DFT results

| Formula | Space group | Case | Method | Remark | Result |
|---|---|---|---|---|---|
| TaSi2 | P6222 | randomly placed Ta atoms on Si sites, 5.8 per 100 lattice sites, or 9% of the Si sites | r2SCAN on PBEsol geometries | - | approximate percentage of the projected density of states at E_F on Ta atoms 87 %; approximate percentage of the projected density of states at E_F on Si atoms 13 % |
| TiSi | #62 | randomly distributed substitutional Si on Ti sites, concentration 6% on the titanium sublattice, 3.1 per 100 sites overall | r2SCAN on PBEsol geometries | - | approximate percentage of the projected density of states at E_F on Ti atoms 89 %; approximate percentage of the projected density of states at E_F on Si atoms 11 % |
| amorphous Pd2Si (a-Pd2Si) | - | amorphized by a melt-quench cycle | r2SCAN on PBEsol geometries | a learned potential made the glass | rough fraction of the site-projected N(E_F) on Pd sites 86 %; rough fraction of the site-projected N(E_F) on Si sites 14 % |
| Al2Ca | #227 | atomic site-swapping disorder, S_LRO = 0.76, versus 1 for the ordered crystal and 0 for random site occupancy | r2SCAN on PBEsol geometries | - | approximate percentage of the projected density of states at E_F on Ca atoms 48 %; approximate percentage of the projected density of states at E_F on Al atoms 52 % |
| Mo2N | #141 | randomly distributed substitutional O on N sites, concentration 19% on the nitrogen sublattice, 6.2 per 100 sites overall | r2SCAN on PBEsol geometries | the perfect host distorts too; even the perfect host changes shape in PBEsol, so it may not keep this structure | approximate percentage of the projected density of states at E_F on Mo atoms 95 %; approximate percentage of the projected density of states at E_F on N atoms 4 %; approximate percentage of the projected density of states at E_F on O atoms 1 % |
| Ni2Al3 | #164 | vacancies created by randomly removing Al atoms, concentration 5% on the aluminum sublattice, 3.0 per 100 sites overall | r2SCAN on PBEsol geometries | - | approximate percentage of the projected density of states at E_F on Al atoms 16 %; approximate percentage of the projected density of states at E_F on Ni atoms 84 % |
| CuAl2 | I4/mcm | antisite disorder, long-range order parameter -0.01, where 1 is ordered and 0 random | r2SCAN on PBEsol geometries | the lattice partly rebuilt itself on relaxing; a cell changed shape, which a film might not allow | approximate percentage of the projected density of states at E_F on Cu atoms 56 %; approximate percentage of the projected density of states at E_F on Al atoms 44 % |
| W | #229 | O atoms randomly occupying interstitial sites, defect-to-lattice-site ratio 12.0:100 | r2SCAN on PBEsol geometries | not fully relaxed | approximate percentage of the projected density of states at E_F on W atoms 98 %; approximate percentage of the projected density of states at E_F on O atoms 2 % |
| TiSi2 | #70 | vacancies created by randomly removing Ti atoms, concentration 36% on the titanium sublattice, 11.9 per 100 sites overall | r2SCAN on PBEsol geometries | - | approximate percentage of the projected density of states at E_F on Ti atoms 69 %; approximate percentage of the projected density of states at E_F on Si atoms 31 % |
| TiAl | P4/mmm | antisite disorder, long-range order parameter 0.49, where 1 is ordered and 0 random | r2SCAN on PBEsol geometries | - | approximate percentage of the projected density of states at E_F on Ti atoms 96 %; approximate percentage of the projected density of states at E_F on Al atoms 4 % |
| NiAl | #221 | vacancies created by randomly removing Al atoms, concentration 24% on the aluminum sublattice, 11.8 per 100 sites overall | r2SCAN on PBEsol geometries | many defects may have changed form on relaxing; not fully relaxed | approximate percentage of the projected density of states at E_F on Ni atoms 94 %; approximate percentage of the projected density of states at E_F on Al atoms 6 % |
| Al5Mo | #167 | randomly distributed substitutional Mo on Al sites, concentration 8% on the aluminum sublattice, 6.2 per 100 sites overall | r2SCAN on PBEsol geometries | - | approximate percentage of the projected density of states at E_F on Al atoms 15 %; approximate percentage of the projected density of states at E_F on Mo atoms 85 % |